Simulation summary

According to HSE06 on r²SCAN geometries, an O atom (neighbours Ga at 1.79 Å (which has 4 O), Ga at 1.79 Å (4 O); 2.98 Å from the defect) at an O vacancy (charge +2; the missing O was bonded to 2 In and 2 Zn; nearest metals Zn at 2.3 Å, Zn at 3.1 Å, In at 3.1 Å and In at 3.2 Å) in amorphous InGaZnO4 of low density (5.24 g/cm³) (remark: such values missed their lab check; a learned potential made the glass) has a ¹⁷O quadrupolar coupling constant C_Q of -5.39 MHz and an EFG tensor asymmetry of 0.58.